Computed values

[HSE06 on r²SCAN geometries] amorphous oxide with a metal composition of In:Ga:Zn = 1:1:4, Zn atom (neighbours O at 1.93, 1.96 and 2.01 Å; H at 1.75 Å; nearest metal Ga at 2.94 Å; 1.75 Å from the defect) at an O vacancy holding one H (charge 0; as H on metal; the missing O was bonded to 1 Ga and 2 Zn; nearest metals Ga at 1.9 Å, Zn at 2.0 Å, Zn at 2.3 Å, In at 2.8 Å and Zn at 3.5 Å) (remark: a learned potential made the glass; it may ionize in a larger cell; this form is never the stable one in HSE06): spin-up minus spin-down s-electron count in the atomic PAW sphere = 0.002 electrons, p-orbital spin population in the atom's PAW sphere = 0.002 electrons, atomic d spin population ρd within the PAW radius = 0.002 electrons